Calculated properties

Within PBEsol ΔSCF on r2SCAN+rVV10 geometries, an F atom (bonded to Xe) of intact adsorbed XeF2 on bare monoclinic HfO2(-111) (coverage 0.76 per nm²) (remark: not checked against measurements; at best metastable, as a reacted form is lower; less sure, as electrons probably drifted into a level that the hole pulls down) is found to have a F 1s binding energy shift relative to F bonded to Xe in gas-phase XeF₂ of -0.95 eV.